At the r2SCAN+rVV10 level, Au2InAlSe4 (space group I-4) shows a wavelength of the dip in R(λ) of 480 nm and a reflectance at the dip minimum of 22 %.
According to r2SCAN, La2Cu2Sn (space group Cmmm) has a N(EF) of 0.70 per eV per atom.
According to r2SCAN, hexagonal Nd5Co19B6 (space group P6/mmm) has an ε2^inter(3 eV) of 16 and an ε2^inter(5 eV) of 7.4.
According to r2SCAN, Rb2SrPuO6 (space group Fm-3m) has an energy of the next conduction band above the lowest one of 1.06 eV, a hole effective mass mh* of 7.0 mₑ, a density-of-states mass md* for holes of 33 mₑ, a NV (300 K) of 4.9e+21 cm⁻³ and an energy separation between the two highest valence bands of 0.00 eV.
According to r2SCAN, trigonal Ac3Mg2TaO9 (space group P-3m1) has an average net Bader charge per Mg atom of 1.75 e, an average net Bader charge per Ac atom of 2.27 e, an average net Bader charge per Ta atom of 2.97 e and an average net Bader charge per O atom of -1.48 e.
According to r2SCAN, tetragonal Ti4CuAu (space group P4/mmm) has a 3d-projected local density of states at the Fermi level per eV per titanium atom of 0.47, a 3d-projected local density of states at the Fermi level per eV per copper atom of 0.074 and a 5d-projected local density of states at the Fermi level per eV per gold atom of 0.068.
According to r2SCAN+rVV10, monoclinic C15H8ClN2O3Re (space group C2/m) has a theoretical Eg (direct) of 2.32 eV and a theoretical electronic band gap Eg with SOC included of 2.23 eV.
At the r2SCAN shifted to the HSE06 gap level, orthorhombic KIn(TeO3)2 (space group Pnma) shows an a-axis refractive index at 589 nm of 1.93, a n (E ∥ b, λ = 589 nm) of 2.04 and a refractive index at 589 nm for light polarized along c of 1.97.